Within r2SCAN meta-GGA, the (100) facet of double perovskite Cs$_{2}$BiCuCl$_{6}$ (Fm$\bar{3}$m) is found to have a surface energy per unit area of 0.2 J/m^2.

Within r2SCAN+rVV10, the (001) facet of Sr$_{2}$HfS$_{4}$ (I$\bar{4}$2d) (remark: perhaps lowered by a distortion) is found to have a surface energy per unit area of 0.5 J/m^2.

Y$_{2}$Zn$_{2}$TaN$_{5}$ (Cmc2$_{1}$) (spin polarization neglected) was studied in r2SCAN meta-GGA, where its volume equals 13 A^3/atom.

Experimentally, GaPO4 (trigonal, P3121) has a density of 3.567 g/cm³. gallium phosphate (P2$_{1}$) was studied in r2SCAN meta-GGA, where its D$_{calc}$ equals 3.37 g/cm^3, its formation energy with respect to competing phases equals 210 meV/atom and its energy of cohesion equals 5.03 eV atom⁻¹.

Within r2SCAN meta-GGA, ScTiN$_{2}$ (P4/mmm) is found to have a calculated E$_{g}$ of 0.0 eV.

CoBiYO₆ (P1̄, triclinic) was studied in r2SCAN+U+rVV10, where its D$_{calc}$ equals 6.37 g/cm^3 and its formation energy with respect to competing phases equals 55 meV/atom.

Within r2SCAN+U, Ni$_{2}$In$_{2}$O$_{5}$ (C2/m) is found to have a D$_{calc}$ of 6.78 g/cm^3 and a formation energy with respect to competing phases of 97 meV/atom.

Within HSE06 hybrid DFT, Co3AuO6 (C2/m) is found to have a volume of 11 A^3/atom.

Within r2SCAN+rVV10, AlGeBi (I4/mmm) is found to have a ΔE$_{f}$ of 0.2 eV atom⁻¹.

Mn3Fe4Co (I4/mmm) was studied in r2SCAN meta-GGA (remark: the magnetic order is undecided), where its net magnetic moment μ equals 0.7 μB per atom.

SrPtF6 (R-3m) was studied in r2SCAN meta-GGA, where its incompressibility equals 66 GPa.

Within r2SCAN+rVV10, Ti$_{4}$CO$_{2}$ (R3m) is found to have a volume of 11 A^3/atom.

Within the learned potential PET-OMATPES, at its own relaxed structure and not DFT's, Ni$_{2}$ZrCN$_{4}$ (Pm) is found to have a V$_{0}$ (MLIP-relaxed structure) of 13.92 A^3/atom, a formation energy from a machine learning potential at its own optimized geometries of -0.411 eV atom⁻¹ and a ML-potential decomposition energy (negative if stable, all structures relaxed with the same potential) of 151 meV/atom.

V$_{6}$IrSi (Pm$\bar{3}$) was studied in r2SCAN meta-GGA, where its incompressibility equals 230 GPa.

vanadium phosphide (P6$_{3}$/mmc) was studied in r2SCAN+rVV10, where its calculated E$_{g}$ equals 0.0 eV.

The (01$\bar{1}$) facet of Li$_{5}$Nb$_{6}$O$_{18}$ (P1) was studied in r2SCAN meta-GGA (remark: may be polar), where its surface energy per unit area equals 0.8 J/m^2.

Within r2SCAN meta-GGA, Ba$_{2}$LaTi$_{3}$H$_{3}$O$_{6}$ (P$\bar{3}$m1) is found to have a net magnetic moment μ of 0.0 μB per atom.

Within r2SCAN meta-GGA, HfFeAlH (C2/m) is found to have a ΔE$_{f}$ of -0.4 eV atom⁻¹.

Within HSE06 hybrid DFT, KBa$_{2}$Be$_{2}$(BC$_{4}$O$_{12}$)(CO$_{3}$)$_{2}$ (I$\bar{4}$2d) is found to have a HSE06 Young's modulus of 64 GPa, a shear modulus μ of 25 GPa, an incompressibility of 48 GPa, a minimum shear modulus of 10.4 GPa and a minimum linear compressibility normalized by volumetric compressibility (β$_{min}$/β$_{V}$) of -0.30 %.

Y$_{3}$ScO$_{6}$ (Pm) was studied in r2SCAN meta-GGA, where its ΔE$_{f}$ equals -3.8 eV atom⁻¹.

Within r2SCAN meta-GGA, the (210) surface of Y3VPd12 (Im-3m) is found to have a surface energy per unit area of 1.8 J/m^2.

Within r2SCAN+U, KMn$_{3}$Fe$_{2}$O$_{8}$(OH)$_{3}$ (Cmc2$_{1}$) is found to have a net magnetic moment μ of 0.0 μB per atom.

Within r2SCAN meta-GGA, Hf$_{3}$In$_{2}$Ga (P6$_{3}$/mmc) is found to have a net magnetic moment μ of 0.2 μB per atom.

Within r2SCAN meta-GGA, Pa$_{5}$Se$_{4}$S (R$\bar{3}$m) is found to have a shear modulus μ of 38 GPa and a Young modulus of 101 GPa.

Within r2SCAN meta-GGA, Ba$_{2}$Nb$_{2}$O$_{5}$ (Cmmm) is found to have a largest atomic magnetic moment of 0.58 μB, a magnetization of 0.00 T, a magnitude of the spin polarization at the Fermi level of 0.00 % and a magnetic energy difference ΔE = E$_{other}$ − E$_{FM}$ (lowest-energy other order) of -25 meV per magnetic atom.

Within r2SCAN meta-GGA, CaCO3 (C2/c) is found to have a calculated lowest direct bandgap of 6.42 eV.

Within r2SCAN+rVV10, YCoGaTe5 (P1) is found to have a volume of 30 A^3/atom.

In the lab, Ca3P2 (phase not stated) shows a formation enthalpy of -506 kJ/mol, or -1.05 eV/atom (single crystal, 298 K). calcium phosphide (R$\bar{3}$c) was studied in a learned potential, on a structure that the potential relaxed and DFT didn't, where its MLIP-relaxed volume (no DFT relaxation) equals 28.71 A^3/atom, its ΔE$_{f}$ with both energy and relaxation from an ML potential instead of DFT equals -1.226 eV atom⁻¹ and its ΔE$_{MLIP}$ vs. competing phases (MLIP-relaxed, not DFT-relaxed) equals 40 meV/atom.

The (100) surface of Co2Be (I4/mmm) was studied in r2SCAN meta-GGA, where its surface energy per unit area equals 2.7 J/m^2.

Within r2SCAN+U, CuAuCrO$_{5}$ (P$\bar{1}$) (remark: the magnetic order is undecided) is found to have a net magnetic moment μ of 0.0 μB per atom.

Within r2SCAN meta-GGA, YSc5N6 (C2/m) is found to have a ΔE$_{f}$ of -2.1 eV atom⁻¹.

Within r2SCAN meta-GGA, CoIrP (Pnma) is found to have a net magnetic moment μ of 0.0 μB per atom.